Simulation summary

a free-standing (100) film of 4 cation layers cut from tetragonal (P42/nmc) ZrO2, indexed on a 3.6 × 3.6 × 5.2 Å cell, bare
functional: r2SCAN+rVV10
remark: not checked against measurements; the film left that phase as it relaxed, and what it became depends on the search
cation interlayer distance d_1,2, counted from the surface and averaged over the two sides of the slab: 1.114 Å
cation interlayer distance d_2,3, counted from the surface and averaged over the two sides of the slab: 2.626 Å

freestanding (110)-oriented HfO₂ thin film 8 cation layers thick, cut from the ferroelectric orthorhombic Pca2_1 phase, uncapped slab with 2×1 periodicity, polar axis ∥ c
functional: r2SCAN+rVV10
remark: not checked against measurements
cation interlayer distance d_1,2, counted from the surface and averaged over the two sides of the slab: 1.296 Å
cation interlayer distance d_2,3, counted from the surface and averaged over the two sides of the slab: 2.208 Å
cation interlayer distance d_3,4, counted from the surface and averaged over the two sides of the slab: 1.483 Å
cation interlayer distance d_4,5, counted from the surface and averaged over the two sides of the slab: 2.116 Å

free-standing (100) slab of monoclinic (P21/c) Hf₀.₅Zr₀.₅O₂ with 6 cation layers, ordered in alternate Hf and Zr planes, lattice relaxed in the film plane, areas from the initial cut, zero adsorbate coverage
functional: r2SCAN+rVV10
remark: not checked against measurements
cation interlayer distance d_1,2, counted from the surface and averaged over the two sides of the slab: 2.207 Å
cation interlayer distance d_2,3, counted from the surface and averaged over the two sides of the slab: 2.801 Å
cation interlayer distance d_3,4, counted from the surface and averaged over the two sides of the slab: 2.249 Å